Computed values

* Fm-3m YP(100) on Fm-3m BaO(100): r2SCAN+rVV10 shortest distance across 2.46 Å, interface dipole 2.95 eV
* CoPt(001) deposited on AlGaN2(100) [wurtzite (11-20)]: r2SCAN+rVV10 shortest distance across 2.10 Å, interface dipole 0.0296 eV
* TaS3(10-2) deposited on SnO2(110), fit 2: r2SCAN+rVV10 shortest distance across 2.29 Å, interface dipole -1.44 eV
* bcc W(110) deposited on HfSiO4(101): r2SCAN+rVV10 shortest distance across 2.22 Å, interface dipole 1.98 eV
* Zr5Te4(110) deposited on hexagonal GaN(11-20): r2SCAN+rVV10 shortest distance across 2.11 Å, interface dipole -0.907 eV
* V3Sn(100) deposited on Zn3Mo2O9(10-2): r2SCAN+rVV10 shortest distance across 1.86 Å, interface dipole -0.964 eV
* hexagonal NbN(10-11) deposited on cubic ZnS(110): r2SCAN+rVV10 shortest distance across 2.38 Å, interface dipole -0.893 eV
* rhombohedral LaAlO3(10-14) deposited on trigonal SiO2(10-10): r2SCAN+rVV10 shortest distance across 1.60 Å
* Ti3Se4(11-20) deposited on hexagonal CdSe(10-10): r2SCAN+rVV10 shortest distance across 2.63 Å, interface dipole -0.250 eV
* CaTi2O4(001) deposited on BP(100): r2SCAN+rVV10 shortest distance across 2.77 Å
* Pnma SrNbO3(100) on Fd-3m MgAl2O4(110): r2SCAN+rVV10 shortest distance across 1.84 Å, interface dipole -0.593 eV
* CuSe2(101) deposited on SnF4(001): r2SCAN+rVV10 shortest distance across 2.90 Å, interface dipole -1.72 eV
* fcc Co(100) deposited on B6O(01-12): r2SCAN+rVV10 shortest distance across 1.98 Å, interface dipole -0.270 eV
* I4/mmm MoSi2(001) on Fm-3m Cs2PbCl6(100): r2SCAN+rVV10 shortest distance across 2.13 Å, interface dipole -0.200 eV
* I4/mmm In(101) on P-3m1 MgI2(0001): r2SCAN+rVV10 shortest distance across 3.82 Å, interface dipole 0.314 eV
* HoTl(110) deposited on AlGaN2(100) [wurtzite (11-20)], fit 2: r2SCAN+rVV10 shortest distance across 2.26 Å, interface dipole -0.507 eV
* PtCoO2(01-12) deposited on SnS(100): r2SCAN+rVV10 shortest distance across 2.19 Å, interface dipole 0.893 eV
* VH2(110) deposited on SrS(100), fit 2: r2SCAN+rVV10 shortest distance across 2.44 Å, interface dipole 1.34 eV
* I4/mmm In(101) on Fm-3m NaCl(100): r2SCAN+rVV10 shortest distance across 3.36 Å, interface dipole 0.642 eV
* Im-3m Na(110) on P2/c Lu2WO6(001): r2SCAN+rVV10 shortest distance across 2.25 Å, interface dipole -0.873 eV
* I4/mcm Zr2Si(211) on Fm-3m CaO(100), fit 2: r2SCAN+rVV10 shortest distance across 2.11 Å, interface dipole 2.63 eV
* Si(111) deposited on SiO2(101) (P4_12_12): r2SCAN+rVV10 shortest distance across 1.65 Å, interface dipole -2.19 eV
* I4/mmm HfH2(101) on F-43m ZnS(100): r2SCAN+rVV10 shortest distance across 2.26 Å, interface dipole -2.80 eV
* HfB2(0001) deposited on 4H SiC(0001)B, fit 3: r2SCAN+rVV10 shortest distance across 2.40 Å, interface dipole -0.308 eV